First-principles data

With r2SCAN meta-GGA, we obtain for Yb3Ag2Al7 (space group R-3m) an unscreened Drude ħω_p of 3.69 eV, a minimum unscreened plasma energy over polarizations of 2.73 eV, a lowest-energy plasmon of 13.93 eV, a −ε′/ε″ (633 nm) of 0.03, a solar absorptivity of the opaque material of 37 % and a T_lum (film thickness 10 nm) of 19 %. Calculations on Pt12In3Ga (space group #123) with r2SCAN meta-GGA yield an unscreened Drude ħω_p of 4.19 eV, a minimum unscreened plasma energy over polarizations of 3.64 eV, a lowest-energy plasmon of 22.73 eV, a solar absorptivity of the opaque material of 39 %, a T_lum (film thickness 10 nm) of 11 % and a spectral width of the indefinite-permittivity range of 0.00 eV. Calculations on NiPdSe4 (space group P2/m) with r2SCAN+rVV10 yield an unscreened Drude ħω_p of 4.27 eV, a minimum unscreened plasma energy over polarizations of 4.05 eV, a lowest-energy plasmon of 21.00 eV, a −ε′/ε″ (633 nm) of 0.28, a solar absorptivity of the opaque material of 35 % and a T_lum (film thickness 10 nm) of 19 %. Calculations on La8AuGa2 (space group #12) with r2SCAN meta-GGA yield an unscreened Drude ħω_p of 2.16 eV, a minimum unscreened plasma energy over polarizations of 1.75 eV, a lowest-energy plasmon of 11.56 eV, a −ε′/ε″ (633 nm) of 0.38, a solar absorptivity of the opaque material of 34 % and a T_lum (film thickness 10 nm) of 20 %. Calculations on BaPt2Sb2 (space group #129) with r2SCAN meta-GGA yield an unscreened Drude ħω_p of 4.26 eV, a minimum unscreened plasma energy over polarizations of 2.31 eV, a lowest-energy plasmon of 12.24 eV, a −ε′/ε″ (633 nm) of 0.26, a solar absorptivity of the opaque material of 44 % and a T_lum (film thickness 10 nm) of 39 %. Calculations on Hf3Ti2As3 (space group #193) with r2SCAN meta-GGA yield an unscreened Drude ħω_p of 2.54 eV, a minimum unscreened plasma energy over polarizations of 2.22 eV, a lowest-energy plasmon of 19.88 eV, a solar absorptivity of the opaque material of 44 %, a T_lum (film thickness 10 nm) of 23 % and a spectral width of the indefinite-permittivity range of 0.00 eV. With r2SCAN meta-GGA, we obtain for Sc2PtAlS (space group #129) an unscreened Drude ħω_p of 4.03 eV, a minimum unscreened plasma energy over polarizations of 1.83 eV, a lowest-energy plasmon of 17.32 eV, a −ε′/ε″ (633 nm) of 0.27, a solar absorptivity of the opaque material of 45 % and a T_lum (film thickness 10 nm) of 41 %. With r2SCAN meta-GGA, we obtain for Zr3SiC2 (space group #194) an unscreened Drude ħω_p of 4.54 eV, a minimum unscreened plasma energy over polarizations of 4.20 eV, a lowest-energy plasmon of 19.43 eV, a solar absorptivity of the opaque material of 46 %, a T_lum (film thickness 10 nm) of 25 % and a spectral width of the indefinite-permittivity range of 0.00 eV. Calculations on Sc3Ag2Al (space group #123) with r2SCAN meta-GGA yield an unscreened Drude ħω_p of 3.82 eV, a minimum unscreened plasma energy over polarizations of 2.87 eV, a lowest-energy plasmon of 12.09 eV, a −ε′/ε″ (633 nm) of 0.27, a solar absorptivity of the opaque material of 44 % and a T_lum (film thickness 10 nm) of 34 %. Calculations on NbVWMo (space group #216) with r2SCAN meta-GGA yield an unscreened Drude ħω_p of 7.43 eV, a lowest-energy plasmon of 11.12 eV, a solar absorptivity of the opaque material of 34 %, a T_lum (film thickness 10 nm) of 16 % and a mean ε2 over 800–2500 nm (interband only, no Drude term) of 35. Calculations on SrRhSi (space group #129) with r2SCAN+rVV10 yield an unscreened Drude ħω_p of 3.54 eV, a minimum unscreened plasma energy over polarizations of 3.33 eV, a lowest-energy plasmon of 10.78 eV, a −ε′/ε″ (633 nm) of 0.40, a solar absorptivity of the opaque material of 50 % and a T_lum (film thickness 10 nm) of 46 %. Calculations on Y3Mg3RhPd2 (space group #189) with r2SCAN meta-GGA yield an unscreened Drude ħω_p of 3.18 eV, a minimum unscreened plasma energy over polarizations of 2.75 eV, a lowest-energy plasmon of 11.28 eV, a −ε′/ε″ (633 nm) of 0.68, a solar absorptivity of the opaque material of 37 % and a T_lum (film thickness 10 nm) of 39 %. With r2SCAN meta-GGA, we obtain for BaSr (space group #187) an unscreened Drude ħω_p of 1.52 eV, a minimum unscreened plasma energy over polarizations of 1.33 eV, a lowest-energy plasmon of 4.41 eV, a photon-energy span of the clear window above the plasmon of 0.19 eV, a −ε′/ε″ (633 nm) of 0.13 and a solar absorptivity of the opaque material of 47 %. With r2SCAN meta-GGA, we obtain for Fe2CuAl (space group #216) an unscreened Drude ħω_p of 6.77 eV, a lowest-energy plasmon of 16.43 eV, a solar absorptivity of the opaque material of 38 %, a T_lum (film thickness 10 nm) of 28 % and a mean ε2 over 800–2500 nm (interband only, no Drude term) of 14. With r2SCAN meta-GGA, we obtain for Sc4GaGeC2 (space group P-6m2) an unscreened Drude ħω_p of 4.37 eV, a minimum unscreened plasma energy over polarizations of 0.32 eV, a lowest-energy plasmon of 13.14 eV, a −ε′/ε″ (633 nm) of 0.16, a solar absorptivity of the opaque material of 47 % and a T_lum (film thickness 10 nm) of 35 %. With r2SCAN meta-GGA, we obtain for Zr6RhAu (space group #200) an unscreened Drude ħω_p of 3.76 eV, a lowest-energy plasmon of 16.01 eV, a −ε′/ε″ (633 nm) of 0.36, a solar absorptivity of the opaque material of 33 %, a T_lum (film thickness 10 nm) of 17 % and a mean ε2 over 800–2500 nm (interband only, no Drude term) of 54. With r2SCAN+rVV10, we obtain for LaTe2 (lanthanum ditelluride) (space group #129) an unscreened Drude ħω_p of 4.69 eV, a minimum unscreened plasma energy over polarizations of 0.23 eV, a lowest-energy plasmon of 15.07 eV, a solar absorptivity of the opaque material of 55 %, a T_lum (film thickness 10 nm) of 60 % and a spectral width of the indefinite-permittivity range of 1.25 eV. Calculations on Mn2FeGe (space group #123) with r2SCAN meta-GGA yield an unscreened Drude ħω_p of 2.68 eV, a lowest-energy plasmon of 17.89 eV, a solar absorptivity of the opaque material of 42 %, a T_lum (film thickness 10 nm) of 19 % and a mean ε2 over 800–2500 nm (interband only, no Drude term) of 41. Calculations on Sc2TiPtN (space group #123) with r2SCAN meta-GGA yield an unscreened Drude ħω_p of 3.50 eV, a minimum unscreened plasma energy over polarizations of 1.89 eV, a lowest-energy plasmon of 12.87 eV, a solar absorptivity of the opaque material of 50 %, a T_lum (film thickness 10 nm) of 31 % and a spectral width of the indefinite-permittivity range of 0.00 eV. Calculations on Ba3Pt2 (space group R-3m) with r2SCAN+rVV10 yield an unscreened Drude ħω_p of 2.55 eV, a lowest-energy plasmon of 5.96 eV, a solar absorptivity of the opaque material of 63 %, a T_lum (film thickness 10 nm) of 57 %, a spectral width of the indefinite-permittivity range of 0.00 eV and a mean ε2 over 800–2500 nm (interband only, no Drude term) of 15. With r2SCAN meta-GGA, we obtain for Sc2Ni5GaB2 (space group #127) an unscreened Drude ħω_p of 3.71 eV, a minimum unscreened plasma energy over polarizations of 3.06 eV, a lowest-energy plasmon of 13.35 eV, a solar absorptivity of the opaque material of 46 %, a T_lum (film thickness 10 nm) of 34 % and a spectral width of the indefinite-permittivity range of 0.00 eV. Calculations on ScCo2Sb (space group #225) with r2SCAN meta-GGA yield an unscreened Drude ħω_p of 2.80 eV, a lowest-energy plasmon of 18.00 eV, a solar absorptivity of the opaque material of 53 %, a T_lum (film thickness 10 nm) of 14 % and a mean ε2 over 800–2500 nm (interband only, no Drude term) of 6.2. With r2SCAN meta-GGA, we obtain for TiRuRhSb (space group I-4m2) an unscreened Drude ħω_p of 2.19 eV, a minimum unscreened plasma energy over polarizations of 1.54 eV, a lowest-energy plasmon of 21.83 eV, a solar absorptivity of the opaque material of 45 %, a T_lum (film thickness 10 nm) of 14 % and a spectral width of the indefinite-permittivity range of 0.00 eV. Calculations on CaY2Au3In3 (space group Amm2) with r2SCAN meta-GGA yield an unscreened Drude ħω_p of 3.80 eV, a minimum unscreened plasma energy over polarizations of 2.68 eV, a lowest-energy plasmon of 11.97 eV, a −ε′/ε″ (633 nm) of 0.09, a solar absorptivity of the opaque material of 41 % and a T_lum (film thickness 10 nm) of 25 %.